formula, space group, method, result
LuLiOF2, "P2_1/m, #11", r2SCAN, volumetric mass density 6.75 g cm⁻³; formation energy ΔEcp relative to the most competing phases 55 meV per atom; cohesive energy per atom 5.80 eV/atom
AlMnLiAs2, "P-4m2, #115", r2SCAN, volumetric mass density 3.74 g cm⁻³; cohesive energy per atom 3.43 eV/atom
TlCo2ScSe4, P-3m1, r2SCAN, volumetric mass density 5.93 g cm⁻³; formation energy ΔEcp relative to the most competing phases 39 meV per atom; cohesive energy per atom 4.05 eV/atom
NbSeOF7, "P1, #1", r²SCAN+D4, volumetric mass density 3.53 g cm⁻³; formation energy ΔEcp relative to the most competing phases 9 meV per atom